formula  case  theory  remark  result
am-InGaZnO$_4$  H atom (neighbours Zn at 1.62 Å (which has 3 O), Zn at 1.75 Å (4 O); nearest O at 2.34 and 2.60 Å) at interstitial H (charge -1; as H on metal; nearest metals Zn at 1.6 Å, Zn at 1.8 Å, Ga at 2.6 Å, Zn at 2.7 Å and In at 3.2 Å)  LAK on r2SCAN geometries  such values missed their lab check, which had only other elements; a learned potential made the glass; usually not the lowest form at this charge  ²H C_Q 0.066 MHz; asymmetry η$_Q$ of the quadrupole coupling tensor 0.36
GaN  Zn$_\text{Ga}$-B$_\text{Ga}$ pair, charge state -1, C1 symmetry  HSE06 at r2SCAN's lattice  -  shortest B–N bond length at the defect 1.603 angstrom
H diffusion along the Σ11 (113)[1-10] symmetric tilt grain boundary in fcc Al  -  r2SCAN  this method missed its lab check  activation energy for migration of interstitial H along [1-10] 0.20 eV; activation energy for migration of interstitial H along [33-2] 0.34 eV
isolated O⁰–Te⁰ atom pair  state: lowest found, energy reference: free atoms  scalar-relativistic ωB97M-V  not checked against measurements  two-body interaction energy at 0.5 Å separation 847.6 eV; two-body interaction energy at 0.6 Å separation 477.1 eV; two-body interaction energy at 0.7 Å separation 283.6 eV; two-body interaction energy at 0.8 Å separation 177.3 eV; two-body interaction energy at 0.9 Å separation 113.4 eV; two-body interaction energy at 1 Å separation 68.99 eV
single gas-phase pair of neutral Nb atoms  state: lowest found, energy reference: free atoms  scalar-relativistic ωB97M-V  not checked against measurements  two-body interaction energy at 1.3 Å separation 36.61 eV; two-body interaction energy at 1.4 Å separation 19.54 eV; two-body interaction energy at 1.5 Å separation 9.108 eV; two-body interaction energy at 1.6 Å separation 3.004 eV; two-body interaction energy at 1.8 Å separation -2.015 eV; two-body interaction energy at 2 Å separation -3.075 eV
clean Cu(111) slab  etch step CCl4(g) → CCl3 (on 3 Cu) + Cl (on 3 Cu), where the CCl3 is held only through its Cl, with no bond from its C to the surface (CCl4 breaking its C-Cl bond), 0.88 nm² supercell  transition-state theory on r2SCAN+rVV10  not checked against measurements  log10 of the first-order rate constant in s⁻¹ for reaction of the adsorbed reactant at 25 °C 11.8
Al(CH3)3Cl adsorbed on Al/Ni-terminated NiAl(110)  -  RPBE//rev-vdW-DF2  the same calculation in rev-vdW-DF2 missed its lab check  ΔE$_f$ [Al(s), CH$_4$(g), HCl(g), H$_2$(g) reference] 1.47 eV
free-standing HfO$_2$ slab (parent phase: monoclinic P21/c, orientation: (110), cation layers: 8)  O → 2 F substitution, 1 per 38 Å² on each side  one-shot HSE06 on r2SCAN+rVV10 orbitals and geometries  not checked against measurements; the k-mesh can miss a band edge  ionization energy averaged over both surfaces 9.14 eV; electron affinity referenced to the mean vacuum level of the two surfaces 3.30 eV; computed E$_g$ (counting any surface states) 5.84 eV